Computed values

Q: What does DFT (PBEsol) give for the point defect Cr_V[0] (8-fold site) in V4CrFe3 (P4/mmm) (32-atom cell)?
A: The density of states within about 0.4 eV of the Fermi level is 1.063 states/eV per atom, the spin polarisation near the Fermi level is 31.15 %, the net spin moment of the cell is 7.318 μB and the largest spin moment on one atom is 1.729 μB.

Q: What does DFT (LDA) give for a (10-11) thin film of IrRh2In4 (about 8 Å thick (on the ordered crystal's own axes))?
A: The work function is 4.43 eV.

Task: estimate the DFT (LDA) result for Ta2NbWS8 (P3m1).
Answer: density of states within about 0.4 eV of the Fermi level 0.515 states/eV per atom

Q: What does DFT (PBEsol) give for the (100) face of DyRh2Si2 (I4/mmm) (4.0 Å film) (remark: doubtful)?
A: The density of states within about 0.2 eV of the Fermi level is 1.873 states/eV per atom and the spin polarisation near the Fermi level is -65.70 %.